Simulation summary

1. ScAlGa6O12 (space group P1): SevenNet-0 (machine-learned potential) (remark: doubtful: the cell and its end members may not have kept one structure) energy of mixing ΔE_mix (reference states: ScGa₃O₆ and AlGa₃O₆, both in space group Cm) 2.827 meV per atom